First-principles data

crystal & symmetry & system & theory & remark & result \\
\hline
delafossite PdCoO2 & - & (10-10)-oriented surface, 4.1 Å film & PBE & - & surface energy σ 1.4 J/m2 \\
In3GaSe2S2 & P3m1 & Cd_In defect (next to 1 In and 3 S), 1 in 12 & PBEsol+D3 & doubtful: a missing or small moment may come from starting with too little spin, or none & net spin magnetization integrated over the cell 0.000 μB; max. atomic spin moment ms 0.000 μB \\
HfGeSi2O8 & Pmm2 & neutral V_O defect (site 4 of 8), 24-atom cell, from the pure elements & MACE-MPA-0 (machine-learned potential) & - & ΔEf 4.6 eV \\
Hf2SSe3 & P3m1 & As_S defect, 1 in 4 & r2SCAN+D3(BJ) & - & a-axis lattice constant 3.720 Å; unit-cell parameter c 12.12 Å; average nearest-neighbor distance at the 3-coordinate dopant site 2.639 Å; per-atom volume change ΔV/V0 -0.662 % \\
Cu & Fm-3m & (311) surface, 7.5 Å film & PBEsol & - & average DOS within approximately ±0.2 eV of the Fermi level 0.339 states/eV per atom \\
ilmenite-type MnNiO3 & - & neutral V_Mn defect, 40-atom cell & PBE & - & net spin magnetization integrated over the cell 7 μB; max. atomic spin moment ms 2.246 μB \\
chalcopyrite BeSnAs2 & - & Al_Sn defect, 1 in 8 & PBEsol & - & theoretical widest DOS gap near the Fermi level EF 0.602 eV; theoretical highest occupied to lowest unoccupied eigenvalue gap 0.000 eV \\
rock salt indium mononitride & - & (001)-oriented surface, 4.6 Å film & PBEsol & - & avg. NN distance rNN 2.295 Å; separation of the film's two opposite outermost atomic planes 2.320 Å; smallest interatomic separation 2.295 Å \\